Computed values

Task: estimate the PET-MAD-S 1.6 (machine-learned potential) result for rhombohedral Al₄In₄PAs₇ in No. 160.
Answer: bulk modulus B_0 63 GPa

Q: What does SevenNet-l3i5 (machine-learned potential) give for rhombohedral Al₄Co₂Rh in No. 166?
A: The bulk modulus B_0 is 148 GPa.

Task: estimate the PET-OMat-S (machine-learned potential) result for tetragonal Rh₂Sr₂GeSi in No. 99.
Answer: bulk modulus B_0 54 GPa

Task: estimate the PET-OMat-S (machine-learned potential) result for CdHgZn2Te4 in P3m1.
Answer: bulk modulus B_0 37 GPa

Q: What does PBEsol give for TiGe3C4 in P3m1?
A: The bulk modulus B_0 is 178 GPa.

Task: estimate the PBEsol result for tetragonal GaAl₃Mn₄La₂C₂ in No. 107.
Answer: bulk modulus B_0 140 GPa

Q: What does PET-OMAD-S (machine-learned potential) give for SrPtWO6 in P312?
A: The bulk modulus B_0 is 103 GPa.

Task: estimate the PET-OMat-S+D3(BJ) (machine-learned potential) result for tetragonal ScSi₂NbO₈ in No. 82.
Answer: bulk modulus B_0 227 GPa